Simulation summary

Q: What does ωB97X-D3(BJ) give for the post-reaction complex of the ligand exchange Nb(CH₃)₃Cl₂ + Zn(C₂H₅)₂ → Nb(C₂H₅)(CH₃)₂Cl₂ + Zn(C₂H₅)(CH₃) in the gas phase (2S+1 = 1)?
A: The Zn–C separation for the bond created by the reaction is 1.95 angstrom and the bond order (Mayer) of the Zn–C bond formed on going from reactants to products is 1.04.

Q: What does ωB97X-D3(BJ) give for an intermediate in the gas-phase ligand-exchange reaction Ta(CH₃)₃Cl₂ + Zn(C₂H₅)₂ → Ta(C₂H₅)(CH₃)₂Cl₂ + Zn(C₂H₅)(CH₃) (S = 0, old bonds retained and new bonds formed, not on the reaction path)?
A: The Zn–C separation for the bond created by the reaction is 2.23 angstrom and the bond order (Mayer) of the Zn–C bond formed on going from reactants to products is 0.35.